{"compound": "LiCaAlP2", "space_group": "Pmmm, no. 47", "method": "WC", "electronic DOS in a window of about ±0.2 eV centered on the Fermi energy [states/eV per atom]": 0.506}
{"compound": "Sn4S2SeTe", "space_group": "C2/m", "method": "PET-OMat-S (machine-learned potential)", "formation energy per atom [eV per atom]": -0.38}
{"compound": "ZnSiO3", "space_group": "Imm2, no. 44", "system": "relaxed from the Cm phase", "method": "r2SCAN", "theoretical Eg (direct) [eV]": 3.257}
{"compound": "NiCu", "space_group": "Pmmn, no. 59", "system": "+1.5% equibiaxial strain in (001), other strain components zero", "method": "MEAM (force field)", "energy relative to the unstrained structure [meV per atom]": 5.771, "mean biaxial stress (tension positive) [GPa]": 5.192}
{"compound": "L10 NiAu", "system": "spin polarisation off", "method": "PBE", "volume [Å³ per atom]": 14.3}
{"compound": "Mg2SSe", "space_group": "P3m1, no. 156", "method": "GW (G0W0@PBE)", "theoretical Eg (direct) [eV]": 4.468}
{"compound": "SnWTe4", "space_group": "P2/m, no. 10", "method": "PBEsol", "volume [Å³ per atom]": 28.1}
{"compound": "Co5Ge2Si3", "space_group": "P4/mmm, no. 123", "method": "SevenNet-0 (machine-learned potential)", "volume [Å³ per atom]": 11.5}
{"compound": "Pb3ZrSn2O9", "space_group": "P4mm, no. 99", "system": "cell parameters taken from Pb3ZrTi2O9", "method": "PBEsol", "average nearest-neighbor distance [Å]": 2.099}
{"compound": "wurtzite BeO", "system": "+3.6% equibiaxial strain in (0001), other strain components zero", "method": "PBE", "remark": "without LO-TO splitting", "ω_max(Γ) [1/cm]": 815, "lab value": "unstrained BeO (bromellite, P63mc): highest zone-centre phonon 1097 cm⁻¹ (Raman)"}
{"compound": "In3AlN3Sb", "space_group": "Pmm2, no. 25", "method": "PET-OMAD-S (machine-learned potential)", "lowest optical phonon frequency at Γ (imaginary shown as negative) [1/cm]": 72.08}
{"compound": "MgZnO2", "space_group": "R-3m, no. 166", "method": "PBEsol+U", "lowest optical phonon frequency at Γ (imaginary shown as negative) [1/cm]": 166.9, "average electronic part of the relative permittivity": 4.047}
{"compound": "NbV2MoO6", "space_group": "R3, no. 146", "method": "PBEsol", "remark": "doubtful", "electronic DOS in a window of about ±0.2 eV centered on the Fermi energy [states/eV per atom]": 0.579, "DOS spin polarization near EF [%]": -19.55, "maximum atom-resolved spin moment [Bohr magnetons]": 1.202}
{"compound": "Ba3Hf2ZrO9", "space_group": "P-3m1, no. 164", "method": "MACE-MPA-0 (machine-learned potential)", "Voigt–Reuss–Hill shear modulus [GPa]": 92.86, "E_VRH [GPa]": 232.4, "elastic stiffness constant C11 [GPa]": 276.5, "elastic stiffness constant C12 [GPa]": 92.38, "elastic stiffness constant C13 [GPa]": 99.04, "elastic stiffness constant C33 [GPa]": 269.6}
{"compound": "BaSr2Ni6O12", "space_group": "P-6, no. 174", "method": "PBE+U", "maximum atom-resolved spin moment [Bohr magnetons]": 1.570}
{"compound": "AsTaO4", "space_group": "Cmmm, no. 65", "method": "PW91", "remark": "doubtful: it includes the strain energy of another functional's geometry", "formation energy per atom [eV per atom]": -2.04}